DFT-PBEsol gives a (101)-oriented surface of PdTl2 (No. 140) (film thickness 4.4 Å) a surface energy γ of 0.7 J/m^2. DFT-PBEsol gives a film, in (0001) orientation, of dihafnium selenide (Hf2Se) (thickness ~12 Å, Ti replacing the outermost Hf atoms) a workfunction of 3.9 eV. DFT-r2SCAN predicts that the (10-10) surface of RuRh2Ga3 (P-3m1) (11.0 Å film) has a near-Fermi-level density of states (DOS, window half-width ≈ 0.2 eV) of 0.431 states/eV per atom. DFT-PBEsol predicts that neutral titanium on the silicon site (next to 6 Mo) in C2MoSiTi2 (No. 187) (48-atom supercell, referenced to the pure elements) has an E_f of 0.3 eV. r2SCAN+D3(BJ) gives a neutral vacancy on the yttrium sublattice in CuSe7SiY3 (No. 173) (24-atom supercell, referenced to the pure elements) an E_f of 8.0 eV. DFT-r2SCAN gives a nickel-on-rhodium substitution in BCoRh2Sc (No. 123) (sublattice concentration 1/12) an a-axis lattice constant of 4.075 Å, a lattice constant c of 3.884 Å, an avg. dopant–NN distance (2 neighbors) of 1.957 Å and a relative change in volume per atom of -0.909 %. PBEsol+D3(BJ) predicts that INaO4 (No. 15) has a calculated VBM–CBM gap of 2.2 eV. WC predicts that a neutral vacancy on the oxygen sublattice (site 1 of 8) in Ga2GeMg3O8 (No. 8) (28-atom supercell, referenced to the pure elements) (remark: doubtful: it includes the strain energy of another functional's geometry) has an E_f of 4.8 eV. DFT-HSE06 predicts that the (110) surface of Sc5Au4In (P4/mmm) (9.5 Å film) has a workfunction of 3.8 eV. DFT-HSE06 gives CaLa2Zn3 (No. 123) a calculated VBM–CBM gap of 0.0 eV. MS-PBEl gives a film, in (11-20) orientation, of aluminum diboride (AlB2) (thickness ~8 Å, Zr replacing the outermost Al atoms) a near-Fermi-level density of states (DOS, window half-width ≈ 0.2 eV) of 0.320 states/eV per atom. DFT-r2SCAN predicts that a neutral vacancy on the aluminum sublattice (site 2 of 3) in Al4MnPt3Y2 (No. 115) (30-atom supercell, referenced to the pure elements) has an E_f of 2.4 eV. DFT-PBEsol predicts that Ir2SnU2 (No. 127) has a near-Fermi-level density of states (DOS, window half-width ≈ 0.2 eV) of 2.059 states/eV per atom, a degree of spin polarisation around E_F of 64.04 % and a maximum site-projected spin moment of 0.867 Bohr magnetons. r2SCAN+rVV10 gives the neutral hydrogen interstitial in As2MnSc6 (No. 189) (27-atom supercell, referenced to the pure elements) an E_f of -0.7 eV. DFT-PBEsol predicts that AlCu4InS6 (No. 8) has a near-Fermi-level density of states (DOS, window half-width ≈ 0.4 eV) of 0.495 states/eV per atom, an isotropic shear modulus μ (Hill approximation) of 26.67 GPa, an E_Hill of 72.51 GPa, a highest Γ-point phonon frequency of the simulation cell of 423.9 1/cm, a mixing enthalpy with respect to Imm2 Cu2AlS3 and Imm2 Cu2InS3 of 4.255 meV per atom and a Poisson's ratio (Voigt–Reuss–Hill average) of 0.360. r2SCAN+SOC predicts that a neutral vacancy on the calcium sublattice in CaGaPt (No. 187) (calculated in a cell of 36 atoms) has a near-Fermi-level density of states (DOS, window half-width ≈ 0.4 eV) of 0.515 states/eV per atom.